LaNiI in P-3m1
functional: r2SCAN shifted to the HSE06 gap+SOC
refractive index at long wavelengths: 4.91
electronic permittivity: 24.1
refractive index at 589 nm: 2.45
birefringence at long wavelengths: 2.307
birefringence at 589 nm: 1.447
onset of direct absorption at 1 per μm: 0.43 eV

ScSbSe3 in R3m
functional: r2SCAN+rVV10 shifted to the HSE06 gap
refractive index at long wavelengths: 3.63
electronic permittivity: 13.1
refractive index at 589 nm: 4.52
birefringence at long wavelengths: 0.233
birefringence at 589 nm: 0.315
onset of direct absorption at 1 per μm: 1.26 eV

C10H14O3Se in P-1
functional: r2SCAN+rVV10 shifted to the HSE06 gap
refractive index at long wavelengths: 1.69
electronic permittivity: 2.87
refractive index at 589 nm: 1.71
birefringence at long wavelengths: 0.137
birefringence at 589 nm: 0.148
Abbe number: 45

C11H11BF2O3S in P-1
functional: r2SCAN+rVV10 shifted to the HSE06 gap
refractive index at long wavelengths: 1.86
electronic permittivity: 3.45
refractive index at 589 nm: 2.01
birefringence at long wavelengths: 0.693
birefringence at 589 nm: 0.993
onset of direct absorption at 1 per μm: 3.10 eV

BaH2I in Amm2
functional: r2SCAN+rVV10 shifted to the HSE06 gap
refractive index at long wavelengths: 1.92
electronic permittivity: 3.68
refractive index at 589 nm: 1.97
birefringence at long wavelengths: 0.063
birefringence at 589 nm: 0.064
Abbe number: 23

gamma-CuI in F-43m
functional: r2SCAN+rVV10 shifted to the HSE06 gap
refractive index at long wavelengths: 2.31
electronic permittivity: 5.32
refractive index at 589 nm: 2.42
onset of direct absorption at 1 per μm: 2.74 eV
computed onset above band gap: 0.03 eV
onset of direct absorption at 10 per μm: 4.04 eV
measured: refractive index 2.346 (marshite, at 589 nm, natural crystal), electronic permittivity 5.5 (optical dielectric constant)

SrRhF6 in Fm-3m
functional: r2SCAN shifted to the HSE06 gap
refractive index at long wavelengths: 1.48
electronic permittivity: 2.19
refractive index at 589 nm: 1.50
onset of direct absorption at 1 per μm: 3.55 eV
computed onset above band gap: 1.21 eV
onset of direct absorption at 10 per μm: 3.59 eV

Ba3SnCl8 in I4/mmm
functional: r2SCAN+rVV10 shifted to the HSE06 gap
refractive index at long wavelengths: 1.84
electronic permittivity: 3.37
refractive index at 589 nm: 1.88
birefringence at long wavelengths: 0.000
birefringence at 589 nm: 0.001
Abbe number: 27

Ce3BeCrS7 in P63
functional: r2SCAN shifted to the HSE06 gap
refractive index at long wavelengths: 2.49
electronic permittivity: 6.20
refractive index at 589 nm: 3.00
birefringence at long wavelengths: 0.032
birefringence at 589 nm: 0.306
onset of direct absorption at 1 per μm: 2.12 eV

Cs2Tl3Br5 in C2/m
functional: r2SCAN+rVV10 shifted to the HSE06 gap
refractive index at long wavelengths: 1.92
electronic permittivity: 3.70
refractive index at 589 nm: 1.99
birefringence at long wavelengths: 0.082
birefringence at 589 nm: 0.098
Abbe number: 18

MnBr2 in R-3m
functional: r2SCAN+U+rVV10 shifted to the HSE06 gap
refractive index at long wavelengths: 1.95
electronic permittivity: 3.80
refractive index at 589 nm: 1.99
birefringence at long wavelengths: 0.044
birefringence at 589 nm: 0.049
Abbe number: 30

K2UO2Se2 in C2/m
functional: r2SCAN shifted to the HSE06 gap+SOC
refractive index at long wavelengths: 2.17
electronic permittivity: 4.72
refractive index at 589 nm: 2.65
birefringence at long wavelengths: 0.478
birefringence at 589 nm: 1.185
onset of direct absorption at 1 per μm: 2.02 eV